Computed values

hydroxylated m-HfO2(-111) with terminal and bridging OH coverages of 2.3 and 2.3 nm⁻², surface Hf atom (bonded to 6 O, and to O of the adsorbate; 1.6 Å below the adsorbate-free surface's top heavy atom) beside the adsorbed product of the step O-GaEt2* + H2O → O-GaEt(OH)* + C2H6 (earlier: GaEt3 binds at O-H and loses Et as C2H6), coverage = 0.76/nm2 by HSE06 ΔSCF on r2SCAN+rVV10 geometries (remark: its lab check passed, but had no case like this; its calibration, in a metal, may not carry over; the product may have lower forms; less sure for a transition metal in a compound) => core-level Hf 4f7/2 binding energy (from the vacuum level of the adsorbate-free surface, calibrated to one measured line) 21.47 eV